Crystal & Space group & Case & Method & Remark & Isotropic ¹¹⁵In hyperfine coupling a [MHz] & Axial ¹¹⁵In hyperfine coupling b (A∥ = a + 2b) [MHz] \\
\hline
bixbyite In$_{2}$O$_{3}$ & Ia$\bar{3}$, No. 206 & (Al$_{In}$ + Al$_{In}$) complex, charge +1, spin 1/2, on the In site with 6 O at a mean 2.18 Å and the In site with 6 O at a mean 2.19 Å, about C1 symmetry, nucleus: In with 6 O at 2.17 to 2.22 Å, 3.88 Å from the atom with the most spin & PBEsol on HSE06 geometries & the isotropic part lacks core polarization & -39.3 & 2.65 \\